First-principles data

Hf$_4$CoNi in I422 by r2SCAN meta-GGA (remark: metallic, and in good metals electrons carry most of the heat) -> bulk over shear modulus 4.10, longitudinal sound speed 3.64 km/s, transverse sound speed 1.56 km/s, mean sound speed 1.76 km/s, Debye temperature 201 K, minimum lattice thermal conductivity 0.55 W/(m K)